Calculated properties

When Ta2V4Ga3C3 (space group No. 15) is calculated with DFT (r2SCAN), the average partial charge on tantalum by Bader partitioning is 1.43 e, the average partial charge on vanadium by Bader partitioning is 1.20 e, the average partial charge on gallium by Bader partitioning is -0.68 e and the average partial charge on carbon by Bader partitioning is -1.88 e. We ran DFT (r2SCAN) on Pt3Al7 (space group No. 229) and found that its shortest Pt–Al bond length is 2.53 angstrom. When Mg4Au3Zn (space group No. 123) is calculated with DFT (r2SCAN), the shortest Mg–Au bond length is 2.79 angstrom and the shortest Mg–Zn bond length is 2.84 angstrom. When YScIn2 (space group No. 225) is calculated with DFT (r2SCAN), the reflectance at 450 nm is 59 %, the reflectance at 550 nm is 57 %, the reflectance at 633 nm is 57 % and the reflectance at 650 nm is 57 %. We ran r2SCAN+rVV10 on Cs2Sc2HfS6 (space group No. 12) and found that its electron m* (∥ b) is 0.49 m_e, its conduction-band effective mass 4° off the bc-plane normal is 0.76 m_e and its effective mass mn* for electrons 4° away from the c axis is 1.4 m_e. When C6H12N2NiO6 (space group No. 4) is calculated with r2SCAN+U+rVV10, the n(C 2p) per atom summed over filled states is 2.4, the centroid of the occupied C 2p PDOS (E_VBM = 0) is -5.95 eV, the n(O 2p) per atom summed over filled states is 4.8 and the centroid of the occupied O 2p PDOS (E_VBM = 0) is -4.01 eV. When TiRhPtZn (space group No. 216) is calculated with DFT (r2SCAN), the imaginary part of the dielectric constant due to interband transitions at 3 eV is 23 and the imaginary part of the dielectric constant due to interband transitions at 5 eV is 9.3. We ran r2SCAN+rVV10 on Na2YNpTe4 (space group No. 10) and found that its absolute local spin moment on Np including SOC is 3.68 Bohr magnetons.